Simulation summary

Mo on Zr's site in monoclinic ZrO2 [P21/c] (charge +1, spin 1/2, about C1 symmetry, nucleus: Zr with 7 O at 2.05 to 2.27 Å, 3.43 Å from the atom with the most spin) was studied in PBEsol on HSE06 geometries (remark: hardly checked against measurements for such a metal; the isotropic part is numerically unsure by about 3 MHz; the isotropic part lacks core polarization), where its ⁹¹Zr Fermi contact term A_iso equals -18.0 MHz.